Calculated properties

Formula  Space group  Case  Theory  Remark  Result  experiment
Ti2CrZn  P4/mmm  -  PBEsol  -  DOS within ~0.2 eV of E_F 0.958 states/eV per atom; mean magnitude of the group velocity on the Fermi surface 2.830 10⁵ m/s; VRH shear modulus G 43.91 GPa; modulus of elasticity (Hill average) 119.5 GPa; C11 231.1 GPa; C12 118.3 GPa  -
Ti2Ru7  Fmmm  uniaxial strain ε = +0.5% along [001]  r2SCAN  -  DOS within ~0.2 eV of E_F 1.209 states/eV per atom; elastic strain energy 0.268 meV per atom; uniaxial normal stress (compression negative) 1.052 GPa  -
LuAgMo2O8  P-3m1  at p = 15 GPa  PBEsol  -  hole eff. mass (directional harmonic avg.) 2.861 m₀  -
CrIBr2  C2  AFM, alternating (001) planes  rVV10  -  maximum site-projected spin moment 2.904 μB; ΔE vs. ferromagnetic start 0.84 meV per Cr atom  -
AgCuBi2O2S2  P-4m2  -  WC  -  calculated E_g^dir 0.618 eV  -
ZrAgSn  P-62m  -  PET-MAD-S 1.6 (machine-learned potential)  -  VRH shear modulus G 34.69 GPa; modulus of elasticity (Hill average) 93.13 GPa; C11 149.7 GPa; C12 89.88 GPa; C13 72.95 GPa; C33 123.6 GPa  -
OII-HfO2  -  -  QSGW  -  strong-absorption onset (α = 10 μm⁻¹) 7.367 eV; spectral reflectance at 589 nm 13.40 %; optical constant n at 589 nm 2.155; optical extinction coefficient at a wavelength of 589 nm 0.000; optical constant n at 193 nm 2.560; optical extinction coefficient at a wavelength of 193 nm 0.006  HfO2 (phase not stated): refractive index 1.95 (infrared)
AgTl5  I4/mcm  -  HSE12s  without LO-TO splitting  highest Γ-point phonon frequency 93 1/cm  -
Fe7Al2  P-3m1  -  WC  -  DOS within ~0.2 eV of E_F 0.883 states/eV per atom; degree of spin polarisation around E_F -16.94 %; maximum site-projected spin moment 2.249 μB; magneto-crystalline anisotropy energy per atom (positive values indicate an easy axis) 0.015 meV per atom; K_u 0.206 MJ/m³; orbital magnetic moment μ_L of the most magnetic species 0.059 μB  -
CoNiSn  F-43m  -  LDA  not the ground state  net magnetic moment μ 0.44 μB per atom  -
15R-ZnS  R3m  +0.75% uniaxial strain along [0001]  vdW-DF-C09  -  calculated bandgap 2.19 eV  unstrained ZnS (β, F-43m): band gap 3.66 eV
VRh3  Pm-3m  +1.6% biaxial (001) strain at constant perpendicular cell length  HSE06  doubtful: the average over energy may be far from the value at the Fermi level itself, and can even change the other way  DOS within ~0.2 eV of E_F 0.374 states/eV per atom  -
IrSbTe  P213  under biaxial strain of -1% in the (111) plane  HSE06  -  calculated E_g^dir 1.667 eV; hole eff. mass (directional harmonic avg.) 0.253 m₀; elastic strain energy 3.946 meV per atom; mean in-plane normal stress in the tension-positive convention -2.907 GPa  -
Cd2In3MnS8  R-3m  -  r2SCAN  -  spectral reflectance at 589 nm 19.66 %; optical constant n at 589 nm 2.580; optical extinction coefficient at a wavelength of 589 nm 0.168; optical constant n at 193 nm 2.272; optical extinction coefficient at a wavelength of 193 nm 1.844  -
LaAu2Li2  I4/mmm  under biaxial strain of +0.8% in the (001) plane  r2SCAN  -  lattice parameter along the a axis 4.045 Å; c lattice constant 13.05 Å; crystal density 8.505 g/cm³; ⟨d_NN⟩ 2.814 Å; minimum first-shell distance around Li 2.716 Å; d_max from Li to its first coordination shell 2.861 Å  -
FeCo2Pt3  Cm  -  optPBE-vdW  -  calculated bandgap 0.00 eV  -
Zr4TiZn5  P4/mmm  -  PBEsol  -  average volume per atom 17.3 Å³/atom  -
TlGa2  I4/mmm  -  PBEsol  -  C13 44.23 GPa; C33 55.51 GPa; C44 9.58 GPa; Hill-averaged Poisson ratio 0.442  -
Pd3Al  P63/mmc  -  OFR2  -  formation energy -0.59 eV per atom  -
CrTa4ZrB6  P2/m  -  HSE12s  -  DOS within ~0.4 eV of E_F 0.193 states/eV per atom  -
MoRu3  Pmm2  uniaxial strain ε = +1% along [010]  r2SCAN  -  lattice parameter along the a axis 2.743 Å; lattice parameter b 4.375 Å; c lattice constant 4.705 Å; crystal density 11.74 g/cm³; ⟨d_NN⟩ 2.687 Å; minimum first-shell distance around Ru 2.681 Å  -
InNbP2O8  C2/m  at p = 9 GPa  HSE06  -  strong-absorption onset (α = 10 μm⁻¹) 1.807 eV; spectral reflectance at 589 nm 21.84 %; optical constant n at 589 nm 1.891; optical extinction coefficient at a wavelength of 589 nm 1.149; optical constant n at 193 nm 1.872; optical extinction coefficient at a wavelength of 193 nm 1.036  -
La5Ag2Sn  I4/mcm  -  PET-OMat-S (machine-learned potential)  -  bulk modulus B 40 GPa  -
Ta3MoC4  R-3m  -  PET-MAD-S 1.6 (machine-learned potential)  -  VRH shear modulus G 140.1 GPa; modulus of elasticity (Hill average) 357.3 GPa; C11 442.4 GPa; C12 154.8 GPa; C13 201.3 GPa; C33 383.1 GPa  -